Simulation summary

r2SCAN+rVV10 on r2SCAN geometries predicts that an In atom inserted into amorphous SiOCN containing 11% H (charge state 0, averaged over the lowest-energy site in each cell) (remark: not checked against measurements; the glass is a bond-switching model) has a solution energy with bulk indium as the reference state of 1.42 eV and a solution energy relative to an isolated In atom of -1.23 eV.

rev-vdW-DF2 gives AlCl₃ on pristine β-Mo₂N-type tetragonal W₂N(001) (molecularly adsorbed at 0.68 per nm²) (remark: the surface is metastable, as it has a lower form; at best metastable, as a reacted form is lower in r2SCAN+rVV10) a shortest adsorbate–surface Cl–W distance of 2.49 Å.